First-principles data

Vac_Sr[0] in Sr2Au4AgSn3 (space group #115) (supercell of 30 atoms) was studied in PBEsol, where its near-Fermi-level density of states (DOS, window half-width ≈ 0.4 eV) equals 0.405 states/eV per atom.
N substituting for O in a sheet of SnO (12.5% N) was studied in r2SCAN+rVV10, where its near-Fermi-level density of states (DOS, window half-width ≈ 0.4 eV) equals 0.235 states/eV per atom.
Within r2SCAN+rVV10, In_Ta in CuAl2-type Ta2Ni (site fraction 1/16) is found to have a near-Fermi-level density of states (DOS, window half-width ≈ 0.4 eV) of 0.823 states/eV per atom.
C_i[0] in Hf3TaAl2C2 (space group #156) (supercell of 32 atoms) was studied in SCAN, where its near-Fermi-level density of states (DOS, window half-width ≈ 0.4 eV) equals 0.318 states/eV per atom.
Within HSE06, Fe_Pt (site 3 of 3) in NbV4Pt5 (space group #123) (Fe doping level: 20%) is found to have a near-Fermi-level density of states (DOS, window half-width ≈ 0.4 eV) of 0.518 states/eV per atom.
Within LDA, Fe_Pt in PtCu3 (space group #221) (Fe doping level: 25%) is found to have a near-Fermi-level density of states (DOS, window half-width ≈ 0.4 eV) of 0.525 states/eV per atom, a spin polarization near the Fermi level of -43.47 %, a total magnetization of the cell of 3.113 μ_B and a largest on-site spin moment of 2.656 μ_B.
Ga_Sn in CaNi4Sn2 (space group #140) (site fraction 1/8) was studied in HSE06, where its near-Fermi-level density of states (DOS, window half-width ≈ 0.4 eV) equals 0.395 states/eV per atom.
Within r2SCAN, ZrMo3Hf2Ta2C4N4 (space group #12) is found to have a near-Fermi-level density of states (DOS, window half-width ≈ 0.4 eV) of 0.337 states/eV per atom.
Ni2AuAgSn4 (space group C2/m) was studied in r2SCAN, where its near-Fermi-level density of states (DOS, window half-width ≈ 0.4 eV) equals 0.422 states/eV per atom, its G_H equals 40.07 GPa, its E_VRH equals 106.1 GPa, its polycrystalline Poisson's ratio ν (Hill average) equals 0.324, its polycrystalline longitudinal sound velocity equals 4.029 km s⁻¹ and its v_t (polycrystal) equals 2.056 km s⁻¹.
Within HSE06, Vac_La[0] (14-fold site) in Mg3La4 (space group #65) (supercell of 28 atoms) is found to have a near-Fermi-level density of states (DOS, window half-width ≈ 0.4 eV) of 1.038 states/eV per atom.
Within r2SCAN, As_Ge (site 3 of 4) in GeSiC (space group #1) (site fraction 1/8) is found to have a near-Fermi-level density of states (DOS, window half-width ≈ 0.4 eV) of 0.165 states/eV per atom.
Within PBEsol, Zn_Al (site 2 of 5) in RuPtNi3Al5 (space group #99) (site fraction 1/20) is found to have a near-Fermi-level density of states (DOS, window half-width ≈ 0.4 eV) of 0.427 states/eV per atom.
Within r2SCAN, Si_Cr in cubic Laves phase TiCr2 (site fraction 1/16) is found to have a near-Fermi-level density of states (DOS, window half-width ≈ 0.4 eV) of 0.769 states/eV per atom.
Bi_Sn (site 1 of 2) in a sheet of Sn3Se4 (site fraction 1/12) was studied in PBEsol, where its near-Fermi-level density of states (DOS, window half-width ≈ 0.4 eV) equals 0.432 states/eV per atom.
Within r2SCAN, Vac_Ga[0] (next to 6 Cu, 7 Ga and 1 Sc) in ScCu5Ga7 (space group #5) (supercell of 26 atoms) is found to have a near-Fermi-level density of states (DOS, window half-width ≈ 0.4 eV) of 0.283 states/eV per atom.
Within LAK, MgY2Sn9 (space group P4/mmm) is found to have a near-Fermi-level density of states (DOS, window half-width ≈ 0.4 eV) of 0.418 states/eV per atom.
Vac_Pd[0] (next to 6 Pd and 6 Pt) in Pt4Pd3 (space group #71) (supercell of 35 atoms) was studied in r2SCAN, where its near-Fermi-level density of states (DOS, window half-width ≈ 0.4 eV) equals 1.518 states/eV per atom.
Mo_Zr (8-fold site) in Zr5Pt3 (space group #193) (site fraction 1/20) was studied in MS-PBEl, where its near-Fermi-level density of states (DOS, window half-width ≈ 0.4 eV) equals 0.920 states/eV per atom.
Within MS0, Zr2TiSe3Te3 (space group Cm) is found to have a near-Fermi-level density of states (DOS, window half-width ≈ 0.4 eV) of 0.232 states/eV per atom.
In2Sn2BiSb (space group #115) was studied in r2SCAN (remark: doubtful), where its near-Fermi-level density of states (DOS, window half-width ≈ 0.4 eV) equals 0.322 states/eV per atom.
Mo substituting for Fe in FePtNi2 (space group I-4m2) (20% Mo) was studied in r2SCAN, where its near-Fermi-level density of states (DOS, window half-width ≈ 0.4 eV) equals 0.805 states/eV per atom, its spin polarization near the Fermi level equals -47.58 %, its total magnetization of the cell equals 20.16 μ_B and its largest on-site spin moment equals 3.322 μ_B.
Within LDA, As_N in MgZr3N (space group #221) (site fraction 1/8) is found to have a near-Fermi-level density of states (DOS, window half-width ≈ 0.4 eV) of 0.638 states/eV per atom.
Zr4InC2Se (space group P-6m2) was studied in TM, where its near-Fermi-level density of states (DOS, window half-width ≈ 0.4 eV) equals 0.255 states/eV per atom.
Within GFN1-xTB (tight binding), Vac_S[0] (site 2 of 3) in Ti4PdS8 (space group #12) (supercell of 26 atoms) is found to have a near-Fermi-level density of states (DOS, window half-width ≈ 0.4 eV) of 1.914 states/eV per atom.
Hf5TiC2N4 (space group #164) was studied in r2SCAN+SOC, where its near-Fermi-level density of states (DOS, window half-width ≈ 0.4 eV) equals 0.251 states/eV per atom.
Within HSE06, Ni substituting for Pt in PtCuAl (space group P-3m1) (1 in 12) is found to have a near-Fermi-level density of states (DOS, window half-width ≈ 0.4 eV) of 0.281 states/eV per atom.
Vac_Co[0] (next to 6 Co) in TiNb3Co7Cu (space group #8) (supercell of 36 atoms) was studied in HSE06 (remark: doubtful: the cells may be in different spin or electronic states, so their differences needn't come from the stated change), where its near-Fermi-level density of states (DOS, window half-width ≈ 0.4 eV) equals 0.557 states/eV per atom, its spin polarization near the Fermi level equals 11.28 %, its total magnetization of the cell equals 36.6 μ_B and its largest on-site spin moment equals 2.055 μ_B.
Within vdW-DF-cx, BaHf4S8 (space group #166) is found to have a near-Fermi-level density of states (DOS, window half-width ≈ 0.4 eV) of 0.339 states/eV per atom.
Within r2SCAN, a neutral Ti-on-Al antisite in Ti7Al6 (space group R-3m) (52-atom cell) is found to have a near-Fermi-level density of states (DOS, window half-width ≈ 0.4 eV) of 0.820 states/eV per atom.
Within PBEsol, Ti2Ni2GeSi (space group #26) is found to have a near-Fermi-level density of states (DOS, window half-width ≈ 0.4 eV) of 0.536 states/eV per atom, a G_H of 102.5 GPa, an E_VRH of 258.6 GPa, a polycrystalline Poisson's ratio ν (Hill average) of 0.262, a polycrystalline longitudinal sound velocity of 6.934 km s⁻¹ and a v_t (polycrystal) of 3.938 km s⁻¹.
B_i[0] in Ba6GaSb2 (space group #157) (supercell of 27 atoms) was studied in PBEsol, where its near-Fermi-level density of states (DOS, window half-width ≈ 0.4 eV) equals 0.793 states/eV per atom.
A neutral Au vacancy (site 4 of 4) in Au8Cu3 (space group C2/m) (33-atom cell) was studied in r2SCAN+SOC, where its near-Fermi-level density of states (DOS, window half-width ≈ 0.4 eV) equals 0.298 states/eV per atom.